Simulation summary

We ran r2SCAN+SOC on Cs₂ThW₃O₁₂ (R-3m) and found that its SOC-induced valence-band spin splitting is 0.00 meV, its coefficient α of the SOC-induced valence-band spin splitting is 0.00 eV Å, its conduction-band spin splitting is 0.00 meV and its k-linear conduction-band spin-splitting coefficient is 0.00 eV Å.

We ran r2SCAN+SOC on Ca₁₁Si₄O₁₈S (I4/mmm) and found that its SOC-induced valence-band spin splitting is 0.00 meV, its coefficient α of the SOC-induced valence-band spin splitting is 0.00 eV Å, its conduction-band spin splitting is 0.00 meV and its k-linear conduction-band spin-splitting coefficient is 0.00 eV Å.

We ran r2SCAN+SOC on CdGaTaO₅ (C2/c) and found that its SOC-induced valence-band spin splitting is 0.00 meV, its coefficient α of the SOC-induced valence-band spin splitting is 0.00 eV Å, its conduction-band spin splitting is 0.00 meV and its k-linear conduction-band spin-splitting coefficient is 0.00 eV Å.

We ran r2SCAN+SOC on C5H4O2N2 (P21/m) and found that its SOC-induced valence-band spin splitting is 0.00 meV, its coefficient α of the SOC-induced valence-band spin splitting is 0.00 eV Å, its conduction-band spin splitting is 0.00 meV and its k-linear conduction-band spin-splitting coefficient is 0.00 eV Å.